DFT results

compound, symmetry, theory, net magnetic moment [μB per atom]
Heusler Ni₂HfAl, -, PBEsol, 0.00
NaTaF₆ (sodium tantalum fluoride), No. 225, r2SCAN, 0.00
Ba₂BiCl (barium bismuth chloride), No. 166, r²SCAN+rVV10, 0.00
KZnAs (potassium zinc arsenide), No. 194, r²SCAN+rVV10, 0.00